DFT results

PBEsol run on ordered ZrAl0.5In0.5 [No. 139] finished: phonon-limited resistivity at 300 K = 21.7 μΩ cm
HSE06 run on Ba2CoGa [No. 160] finished: formation energy = 0.14 eV/atom